First-principles data

monoclinic HfCu₂Ca₂S₅ (C2/m)
functional: r²SCAN
E_hull: 18 meV/atom
atomization energy per atom: 4.89 eV/atom
D_calc: 4.70 g/cm3
SOC-corrected formation energy: -1.582 eV/atom

orthorhombic MgSe₂O₅ (Pbcn), at 300 K
functional: r²SCAN
cubic force at classical thermal amplitudes (% of harmonic): 15
percent 4-phonon contribution to τ⁻¹ of heat-carrying phonons: 11
100 × κC/(κP + κC): 13

monoclinic La₂O₅C (C2/c)
functional: r²SCAN
formation energy: -3.05 eV/atom

CrNb4S8 (P63/mmc)
functional: r²SCAN
mean on-site force constant Φii of Cr: 163 N/m
mean on-site force constant Φii of Nb: 298 N/m
mean on-site force constant Φii of S: 183 N/m

tetragonal ordered ZnSe₀.₂S₀.₈ (I-4m2), n-type conduction
functional: r2SCAN + SOC
thermopower at 300 K for a doping level of 1e+18 cm⁻³: -278 uV/K
thermopower at 300 K for a doping level of 1e+19 cm⁻³: -110 uV/K
thermopower at 300 K for a doping level of 1e+20 cm⁻³: -29 uV/K

CuSc5S8 (F-43m)
functional: r²SCAN
remark: signs depend on the cell's orientation
second-order non-linear optical coefficient d14: 42.9 pm/V

tetragonal WMgSr₂O₆
functional: r²SCAN
formation energy: -3.02 eV/atom

cubic Ca₈N₄Se (F-43m)
functional: r²SCAN
average frequency weighted by the Ca partial VDOS: 197 cm-1
average frequency weighted by the N partial VDOS: 341 cm-1
average frequency weighted by the Se partial VDOS: 127 cm-1

AuIrF6 (P-1)
functional: r2SCAN+rVV10
constant-volume specific heat capacity at 298 K: 0.330 J g⁻¹ K⁻¹

Ba2As2O5 (P21/c)
functional: r²SCAN
average frequency weighted by the Ba partial VDOS: 98 cm-1
average frequency weighted by the As partial VDOS: 230 cm-1
average frequency weighted by the O partial VDOS: 362 cm-1

Ti4AlCN2 (P63/mmc)
functional: r²SCAN
electrical resistivity along the a axis at 300 K: 84 μΩ·cm
resistivity parallel to c at 300 K: 140 μΩ·cm

Ag2CdZn3Ga2S8 (P1), holes
functional: HSE06 + SOC
thermopower at 300 K for a doping level of 1e+18 cm⁻³: 546 uV/K
thermopower at 300 K for a doping level of 1e+19 cm⁻³: 352 uV/K
thermopower at 300 K for a doping level of 1e+20 cm⁻³: 182 uV/K
thermopower at 300 K for a doping level of 1e+21 cm⁻³: 73 uV/K

monoclinic Zn₂MgSe₃ (Cc), at 300 K
functional: r²SCAN
phonon frequency below which 50% of the heat is carried: 40 cm-1
phonon frequency below which 90% of the heat is carried: 89 cm-1

rutile SnO₂ (P4₂/mnm), valence-band holes
functional: PBEsol on HSE06 bands
maximum phonon energy: 92 meV

trigonal Te, n-type conduction
functional: r2SCAN + SOC
remark: The undoped crystal's own electrons and holes change the coefficient by 10 μV/K or more up to 10¹⁹ per cm³ at 600 K and up to 10²⁰ at 900 K, and the second set's often at heavier doping and lower temperature too. Those values, of which some even have their sign reversed, hang on the gap, and on giving electrons and holes the same relaxation time. r2SCAN usually makes a gap too narrow. HSE06 gives these bands a gap of 0.37 eV
thermopower at 900 K for a doping level of 1e+18 cm⁻³: 48 uV/K
thermopower at 900 K for a doping level of 1e+19 cm⁻³: -61 uV/K
thermopower at 900 K for a doping level of 1e+20 cm⁻³: -271 uV/K
thermopower at 900 K for a doping level of 1e+21 cm⁻³: -174 uV/K

α-SeO₂, n-type conduction
functional: HSE06 + SOC
thermopower at 300 K for a doping level of 1e+18 cm⁻³: -543 uV/K
thermopower at 300 K for a doping level of 1e+19 cm⁻³: -347 uV/K
thermopower at 300 K for a doping level of 1e+20 cm⁻³: -168 uV/K
thermopower at 300 K for a doping level of 1e+21 cm⁻³: -45 uV/K

tetragonal In₂Ba₃O₆ (I4/mmm)
functional: r²SCAN
phonon free energy Fph(50 K): 43 meV/atom
phonon free energy Fph(100 K): 40 meV/atom
phonon free energy Fph(200 K): 23 meV/atom
phonon free energy Fph(298 K): -3 meV/atom
phonon free energy Fph(600 K): -123 meV/atom
phonon free energy Fph(1000 K): -340 meV/atom

marcasite LiO2 (Pnnm), at 300 K
functional: r²SCAN
lattice thermal conductivity along the a axis within a single 100 nm grain: 4.2 W/m-K
b-axis κph within one 100 nm crystallite: 5.6 W/m-K
κL along c in a single 100 nm grain: 3.3 W/m-K

monoclinic AgLaSr₂Se₄ (P2/m)
functional: r2SCAN+rVV10 and r2SCAN
frequency of the strongest IR mode: 138 cm-1
intensity of the strongest infrared line: 346 km/mol
total infrared intensity: 1835 km/mol
highest polar LO phonon frequency: 211 cm-1

monoclinic CsNa₂Be₆B₅O₁₅ (C2)
functional: r²SCAN
mean on-site force constant Φii of Cs: 22 N/m
mean on-site force constant Φii of Na: 48 N/m
mean on-site force constant Φii of Be: 283 N/m
mean on-site force constant Φii of B: 668 N/m
mean on-site force constant Φii of O: 394 N/m

tetragonal Y₂Ge₂O₇
functional: r²SCAN
phonon free energy Fph(50 K): 70 meV/atom
phonon free energy Fph(100 K): 69 meV/atom
phonon free energy Fph(200 K): 60 meV/atom
phonon free energy Fph(298 K): 44 meV/atom
phonon free energy Fph(600 K): -41 meV/atom
phonon free energy Fph(1000 K): -208 meV/atom

tetragonal Ag₂SrSi₂ (I4/mmm), n-type conduction
functional: r2SCAN + SOC
remark: The undoped crystal's own electrons and holes change the coefficient by 10 μV/K or more up to 10²¹ per cm³ at 300 K, up to 10²¹ at 600 K and up to 10²¹ at 900 K, and the second set's often at heavier doping and lower temperature too. Those values, of which some even have their sign reversed, hang on the overlap, and on giving electrons and holes the same relaxation time. r2SCAN can close a real gap
thermopower at 900 K for a doping level of 1e+18 cm⁻³: 1 uV/K
thermopower at 900 K for a doping level of 1e+19 cm⁻³: 1 uV/K
thermopower at 900 K for a doping level of 1e+20 cm⁻³: 1 uV/K
thermopower at 900 K for a doping level of 1e+21 cm⁻³: 2 uV/K

BaLaAgO3 (P21/m)
functional: r²SCAN
phonon free energy Fph(50 K): 40 meV/atom
phonon free energy Fph(100 K): 35 meV/atom
phonon free energy Fph(200 K): 16 meV/atom
phonon free energy Fph(298 K): -13 meV/atom
phonon free energy Fph(600 K): -141 meV/atom
phonon free energy Fph(1000 K): -371 meV/atom

triclinic FeTe₆O₁₃ (P-1)
functional: r2SCAN+U and HSE06
static dielectric constant: 28.8